DFT results

| compound | symmetry | system | method | result |
|---|---|---|---|---|
| Tb2Co2In | Cmmm | (041) surface | r2SCAN | workfunction 3.61 eV |
| Sr2PdSn6 | P-3m1 | (10-10) surface | r2SCAN | γ_surf 0.43 J m-2 |
| orthorhombic BaRh2In5 | Immm | - | r2SCAN | net magnetic moment μ 0.00 μ_B/atom |
| monoclinic Pd3AuPb2Bi2 | Cm | (001) surface | r2SCAN | ΔE_CO* (r2SCAN) -0.80 eV |
| tetragonal Hf5CrSb2 | I4/mcm | (100) surface | r2SCAN | γ_surf 1.30 J m-2 |
| SrBi2O4 | C2/m | Ni on Bi's site | the study of a defect (r2SCAN+rVV10, along one configuration coordinate) | FWHM of the defect emission band at 300 K 0.59 eV; Huang-Rhys factor of the defect 19.0 |
| rhombohedral YBi16Sc15O48 | R3 | - | r2SCANh | calculated VBM–CBM gap 4.24 eV |
| triclinic MgZnB2O5 | P-1 | - | HSE06 | calculated smallest direct gap 6.42 eV; volumetric mass density 3.65 g/cm³; formation energy ΔE_cp relative to the most competing phases 36 meV atom⁻¹ |
| tetragonal AgTaN2 | I-42d | - | r2SCAN | net magnetic moment μ 0.00 μ_B/atom |
| trigonal Bi3SbTe2 | P3m1 | - | r2SCAN+rVV10 | mean atomic volume 34.2 Å3/atom |
| monoclinic In3AsTe3 | Cm | (010) surface | band alignment in G0W0 (on r2SCAN's bands) | ionization energy (G0W0) 5.49 eV; EA (G0W0) 5.04 eV |
| cubic YZr26P27 | Fm-3m | - | a learned potential, Reuss's bound at 300 K, on a structure that the potential relaxed and DFT didn't | Reuss bulk modulus at 300 K from a machine-learning interatomic potential 142.3 GPa |